Simulation summary

We ran PBEsol on Cl substituting for Co at the Σ5 (310)[001] symmetric tilt grain boundary in fluorite CoSi2 (with 1.12 solute atoms per square nanometre) (remark: not checked against measurements; a lower structure may exist) and found that its segregation energy at the most favorable site relative to the corresponding bulk CoSi2 site, negative if segregating is -0.60 eV.